CrSeI in Cmcm, no. 63 by r2SCAN+rVV10 shifted to the HSE06 gap → refractive index n (λ → ∞) 2.95, ε∞ 8.69, real part of the complex refractive index at 589 nm 3.05, long-wavelength birefringence 0.809, 589 nm birefringence 0.853, direct absorption edge (α = 1 μm⁻¹) 1.09 eV
RuInO4 in P21/c, no. 14 by r2SCAN shifted to the HSE06 gap → refractive index n (λ → ∞) 2.80, ε∞ 7.84, real part of the complex refractive index at 589 nm 3.53, long-wavelength birefringence 0.215, 589 nm birefringence 0.520, direct absorption edge (α = 1 μm⁻¹) 1.93 eV
Cr2Li6O7 in P-1, no. 2 by r2SCAN+U shifted to the HSE06 gap → refractive index n (λ → ∞) 2.03, ε∞ 4.13, real part of the complex refractive index at 589 nm 2.13, long-wavelength birefringence 0.178, 589 nm birefringence 0.240, Abbe no. 9.8
ScHgKCl6 in P-31c, no. 163 by r2SCAN+rVV10 shifted to the HSE06 gap → refractive index n (λ → ∞) 1.79, ε∞ 3.20, real part of the complex refractive index at 589 nm 1.83, long-wavelength birefringence 0.044, 589 nm birefringence 0.054, Abbe no. 25
NiZnO2 in R-3m, no. 166 by r2SCAN+U shifted to the HSE06 gap → refractive index n (λ → ∞) 2.12, ε∞ 4.49, real part of the complex refractive index at 589 nm 2.18, long-wavelength birefringence 0.012, 589 nm birefringence 0.015, Abbe no. 27
K2Y4Cu4Se9 in C2/m by r2SCAN shifted to the HSE06 gap → refractive index n (λ → ∞) 2.59, ε∞ 6.73, real part of the complex refractive index at 589 nm 2.87, long-wavelength birefringence 0.126, 589 nm birefringence 0.195, direct absorption edge (α = 1 μm⁻¹) 2.61 eV
PmOCl in P4/nmm, no. 129 by r2SCAN shifted to the HSE06 gap → refractive index n (λ → ∞) 1.99, ε∞ 3.95, real part of the complex refractive index at 589 nm 2.02, long-wavelength birefringence 0.040, 589 nm birefringence 0.042, Abbe no. 43
La6CmO12 in R-3, no. 148 by r2SCAN shifted to the HSE06 gap → refractive index n (λ → ∞) 2.20, ε∞ 4.86, real part of the complex refractive index at 589 nm 2.45, long-wavelength birefringence 0.028, 589 nm birefringence 0.095, direct absorption edge (α = 1 μm⁻¹) 1.90 eV
TiMn2Na2S6 in C2/m, no. 12 by r2SCAN shifted to the HSE06 gap → refractive index n (λ → ∞) 2.96, ε∞ 8.76, real part of the complex refractive index at 589 nm 3.01, long-wavelength birefringence 0.943, 589 nm birefringence 1.320, direct absorption edge (α = 1 μm⁻¹) 1.48 eV
CdCe2N2Te2 in P42/nmc, no. 137 by r2SCAN shifted to the HSE06 gap → refractive index n (λ → ∞) 3.31, ε∞ 10.9, real part of the complex refractive index at 589 nm 3.91, long-wavelength birefringence 0.153, 589 nm birefringence 0.018, direct absorption edge (α = 1 μm⁻¹) 1.33 eV
BeZn2MgO4 in I-42m, no. 121 by r2SCAN shifted to the HSE06 gap → refractive index n (λ → ∞) 1.80, ε∞ 3.24, real part of the complex refractive index at 589 nm 1.83, long-wavelength birefringence 0.017, 589 nm birefringence 0.017, Abbe no. 35
LiNaO in P4/nmm, no. 129 by r2SCAN shifted to the HSE06 gap → refractive index n (λ → ∞) 1.61, ε∞ 2.60, real part of the complex refractive index at 589 nm 1.64, long-wavelength birefringence 0.027, 589 nm birefringence 0.030, Abbe no. 38
Pa2Ba3As2O5 in I4/mmm, no. 139 by r2SCAN shifted to the HSE06 gap + SOC → refractive index n (λ → ∞) 2.47, ε∞ 6.11, real part of the complex refractive index at 589 nm 2.88, long-wavelength birefringence 0.247, 589 nm birefringence 0.401, direct absorption edge (α = 1 μm⁻¹) 1.86 eV
Ca2SiS8O28 in P21/c, no. 14 by r2SCAN shifted to the HSE06 gap → refractive index n (λ → ∞) 1.58, ε∞ 2.51, real part of the complex refractive index at 589 nm 1.60, long-wavelength birefringence 0.004, 589 nm birefringence 0.004, Abbe no. 77
K2Te2O7 in Imma, no. 74 by r2SCAN shifted to the HSE06 gap → refractive index n (λ → ∞) 1.90, ε∞ 3.61, real part of the complex refractive index at 589 nm 1.96, long-wavelength birefringence 0.060, 589 nm birefringence 0.066, direct absorption edge (α = 1 μm⁻¹) 3.05 eV
BaPu(BO3)2 in R-3 by r2SCAN shifted to the HSE06 gap → refractive index n (λ → ∞) 1.81, ε∞ 3.26, real part of the complex refractive index at 589 nm 1.85, long-wavelength birefringence 0.112, 589 nm birefringence 0.136, Abbe no. 22